hydroxylated monoclinic HfO2(-111), with 2.3 terminal OH and 2.3 bridging OH per nm², surface Hf atom (bonded to 6 O, and to P of the adsorbate; 1.8 Å below the adsorbate-free surface's top heavy atom) beside intact adsorbed PH3, coverage 0.76 per nm²; PBEsol ΔSCF on r2SCAN+rVV10 geometries (remark: its lab check passed, but had no case like this; its calibration, in a metal, may not carry over; less sure for a transition metal in a compound); Hf 4f7/2 core ionization energy (relative to the vacuum level of the surface with no adsorbate, calibrated using one experimental peak) 21.06 eV